[vdW-DF] W2S3Se (Pm), two-dimensional structure, 1 layer: calculated band-gap energy = 1.55 eV